Simulation summary

cubic Y2O3 (Ia-3), Ge on Y's site next to interstitial H, charge 0, C1 symmetry, local vibrational mode: the 3rd highest of 3, a bend or wag of H across its bond to O by RPBE at r2SCAN's lattice -> harm. freq. 701 1/cm
indium monophosphide, hydrogen interstitial complexed with tin on the indium site, charge 0, C3v symmetry, local vibrational mode: the highest of 4, mainly a stretch of P-H by RPBE at r2SCAN's lattice -> harmonic vibrational frequency (64-site supercell, single k-point) 2110 1/cm
β-phase Si₃N₄ (0001) surface with areal densities of 6.0 NH₂/nm² and 6.0 NH/nm², band of the wag of NH2 bonded to Hf and Si (mixed with the skeletal bend at Si bonded to four N; the lower in wavenumber of 2 such; one mode per cell) at the reacting site before the step N-H* + N-Hf(NH2)3* → (N)2Hf(NH2)2* + NH3 (earlier: HfCl4 binds at N-H and loses Cl as HCl, then NH3 replaces the grafted group's Cl with NH2, releasing HCl (three times)), in-plane cell area of 1.5 nm² by PBEsol (remark: such values missed their lab check in r2SCAN+rVV10; less sure, as it couples to atoms that were held) -> harm. freq. 757 1/cm
a-InGaZnO₄ surface at a coverage of 6.9 OH/nm², band of the bend of OH bonded to Ga and Mo (mixed with the Mo-Cl stretch of Cl bonded to Mo; the lower in wavenumber of 2 such; one mode per cell) at the reacting site after the step O-H* + MoO2Cl2 → O-MoO2Cl* + HCl, in-plane cell area of 1.2 nm² by PBEsol (remark: such values missed their lab check in r2SCAN+rVV10; one small patch, and a learned potential made the glass; the product may have lower forms; less sure, as it couples to atoms that were held) -> harm. freq. 416 1/cm
gallium mononitride, tin on the gallium site complexed with oxygen on the nitrogen site, charge 0, Cs symmetry, local vibrational mode: the only one, in a phonon gap by r2SCAN (remark: its lab check passed, but had no case like this) -> harm. freq. 357 1/cm, harmonic vibrational frequency with ¹⁸O substituted for ¹⁶O at the defect O atom 353 1/cm
A-type lanthanum sesquioxide, zirconium on the lanthanum site complexed with silicon on the lanthanum site, charge +2, C1 but nearly Cs symmetry, local vibrational mode: the 2nd highest of 4 found about its light atoms by HSE06 at r2SCAN's lattice (remark: its lab check passed, but had no case like this) -> harm. freq. 843 1/cm
bare gold (111) substrate, gain peak (mostly the symmetric C-H stretch of CH3 bonded to N) in the infrared difference spectrum (after less before, reacting groups only, field normal to the surface, 20 cm-1 line width) of the step SiMe3(NMe2) → SiMe3* + NMe2*, in-plane cell area of 1.2 nm² by r2SCAN+rVV10 (remark: such values missed their lab check in r2SCAN+rVV10; the real surface's full reconstruction is left out; the product may have lower forms) -> harm. freq. 2930 1/cm
bare Ir(111), band of the bend of CH bonded to two C and Ru (the 5th highest in wavenumber of 6 such; 2 modes per cell) at the reacting site after the step RuCp2 → Ru(C5H5)* + C5H5*, 1.0 nm² cell by PBEsol (remark: such values missed their lab check in r2SCAN+rVV10; the product may have lower forms) -> intensity-weighted mean harmonic frequency 862 1/cm
Si(100)-2×1 saturated with one OH and one H per dimer (OH groups aligned on one side of the row), band of the symmetric Mo-O stretch of O bonded to Mo (one mode per cell) at the reacting site before the step O-H* + O-MoO2Cl* → (O)2MoO2* + HCl (earlier: MoO2Cl2 binds at O-H and loses Cl as HCl), in-plane cell area of 1.2 nm² by rev-vdW-DF2 -> harm. freq. 970 1/cm
4H-carborundum (No. 186), oxygen on the carbon site complexed with carbon on the silicon site, 4H polytype, charge +1, Cs symmetry, local vibrational mode: the 3rd highest of 3, mostly of atoms other than the defect's C and O, in a phonon gap by HSE06 at r2SCAN's lattice (remark: its lab check passed, but had no case like this) -> harm. freq. 709 1/cm
hydroxylated monoclinic HfO2(-111), with 2.3 terminal OH and 2.3 bridging OH per nm², band of the skeletal bend at S bonded to C and three O (mixed with the bend of OH bonded to two Hf; the higher in wavenumber of 2 such; 4 modes per cell) at the reacting site after the step OH* + MeSO3H → O3SMe* + H2O, 1.3 nm² cell by PBEsol (remark: such values missed their lab check in r2SCAN+rVV10; the product may have lower forms) -> intensity-weighted mean harmonic frequency 522 1/cm
α-cristobalite SiO2(101) with 4.9 single silanols per nm², gain peak (mostly the umbrella of CH3 bonded to C) in the infrared difference spectrum (after less before, reacting groups only, field normal to the surface, 20 cm-1 line width) of the step O-MoCl4* + AlEt3 → O-MoEtCl3* + AlEt2Cl (earlier: MoCl5 binds at O-H and loses Cl as HCl), 1.6 nm² cell by r2SCAN+rVV10 (remark: such values missed their lab check in r2SCAN+rVV10; the product may have lower forms) -> harm. freq. 1383 1/cm
bare Ru(0001), band of the symmetric W-F stretch of F bonded to Ru and W (one mode per cell) at the reacting site after the step WF5* → WF4* + F* (earlier: WF6 dissociates at its bond to F), 1.0 nm² cell by r2SCAN+rVV10 (remark: such values missed their lab check in r2SCAN+rVV10; the product may have lower forms) -> harm. freq. 555 1/cm
rutile germanium(IV) oxide, nitrogen on the oxygen site complexed with gallium on the germanium site, charge +4, C1 symmetry, local vibrational mode: the highest of 2 found about its light atoms, mainly a stretch of O-N by RPBE at r2SCAN's lattice (remark: its lab check passed, but had no case like this) -> harm. freq. 1232 1/cm
AlN(101̄0) slab with a single H adsorbed on every top-layer N and a single OH on every top-layer Al, band of the antisymmetric C-H stretch of CH3 bonded to N (the lower in wavenumber of 2 such; 5 modes per cell) at the reacting site after the step O-H* + Hf(NMe2)4 → O-Hf(NMe2)3* + HNMe2, in-plane cell area of 0.9 nm² by rev-vdW-DF2 (remark: the product may have lower forms) -> intensity-weighted mean harmonic frequency 2864 1/cm
beta-gallium sesquioxide, silicon on the gallium site complexed with carbon on the oxygen site, charge 0, at a 3-fold site of O and a 4-fold site of Ga, C1 symmetry, local vibrational mode: the highest of 4, shared by the defect's C and Si by r2SCAN (remark: its lab check passed, but had no case like this) -> harm. freq. 991 1/cm, harmonic frequency with the defect's ²⁸Si replaced by ³⁰Si 984 1/cm, ω_harm (¹²C → ¹³C at the defect's C) 962 1/cm
hydroxylated α-Al2O3(0001), with 15.3 bridging OH per nm², band of the skeletal bend at CH bonded to two C (mixed with the C-C stretch of CH bonded to two C; bend of CH bonded to two C; the highest in wavenumber of 4 such; one mode per cell) at the reacting site after the step O-H* + SiPh(OMe)3 → O-SiPh(OMe)2* + MeOH, 1.4 nm² cell by rev-vdW-DF2 (remark: such values missed their lab check in r2SCAN+rVV10; the product may have lower forms) -> harm. freq. 1026 1/cm
bare (1̄11) surface of monoclinic ZrO₂, band of the rock of CH3 bonded to N (the highest in wavenumber of 3 such; one mode per cell) at the reacting site after the step SiMe3(NMe2) → SiMe3* + NMe2*, in-plane cell area of 1.3 nm² by r2SCAN+rVV10 (remark: such values missed their lab check in r2SCAN+rVV10; the product may have lower forms) -> harm. freq. 1204 1/cm
magnesium monoxide, titanium on the magnesium site complexed with boron on the magnesium site, charge +1, C1 symmetry, local vibrational mode: the 3rd highest of 4, mostly of atoms other than the defect's B by r2SCAN (remark: its lab check passed, but had no case like this) -> harm. freq. 860 1/cm, harmonic LVM frequency for ¹⁰B instead of ¹¹B at the defect B site 861 1/cm
bare molybdenum (110) substrate, band of the rock of CH3 bonded to Al (the lower in wavenumber of 2 such; one mode per cell) at the reacting site after the step AlHMe2 → AlMe2* + H*, in-plane cell area of 1.1 nm² by r2SCAN+rVV10 (remark: such values missed their lab check in r2SCAN+rVV10; the product may have lower forms) -> harm. freq. 606 1/cm, harmonic freq. (deuterated, H → D) 459 1/cm
clean Ge(100)-p(2×2) with buckled dimers, band of the Ge-Si stretch of Si bonded to three C and Ge (mixed with the motion of the slab's own bonds; one mode per cell) at the reacting site after the step SiMe3(NMe2) → SiMe3* + NMe2*, in-plane cell area of 1.3 nm² by PBEsol (remark: the product may have lower forms) -> harm. freq. 330 1/cm
zinc telluride, nitrogen on the tellurium site complexed with aluminum on the zinc site, charge 0, C3v symmetry, local vibrational mode: the highest of 4 found about its light atoms, shared by the defect's Al and N by r2SCAN (remark: further local modes may be missing) -> harm. freq. 646 1/cm, harmonic vibrational frequency (64-site supercell, single k-point) 650 1/cm, harmonic LVM frequency (defect nitrogen as ¹⁵N instead of ¹⁴N) 630 1/cm
zinc-blende GaAs (F-43m), interstitial N, charge 0, C2v symmetry, local vibrational mode: the highest of 3, mainly a stretch of As-N by RPBE at r2SCAN's lattice -> harmonic vibrational frequency (64-site supercell, single k-point) 738 1/cm
bare W(110), gain peak (mostly the symmetric C-H stretch of CH3 bonded to C) in the infrared difference spectrum (after less before, reacting groups only, field normal to the surface, 20 cm-1 line width) of the step EtSH → SEt* + H* (EtSH dissociates at a bond to H), 1.1 nm² cell by r2SCAN+rVV10 (remark: such values missed their lab check in r2SCAN+rVV10; the product may have lower forms) -> harm. freq. 3012 1/cm